Computed values

At the OFR2, Reuss's bound, as under hydrostatic pressure level, rhombohedral elemental antimony (R-3m, rhombohedral) shows a B0 of 47 GPa. Measurements on it find a bulk modulus of 38.3 GPa (measurement temperature between 1 and 300 K).

According to diffusion Monte Carlo, trisodium hexafluoroaluminate (P2₁/c, monoclinic) (on the r2SCAN structure) has a cohesive energy per atom of 4.70 eV/atom.

At the HSEsol level, LiNiPO4 (Pnma) (remark: without LO-TO splitting) shows a highest optical phonon frequency at Γ of 1173 cm^-1.

At the r²SCAN level, wolframite InTaO4 (P2/c) shows a ΔEf of -2.64 eV/atom.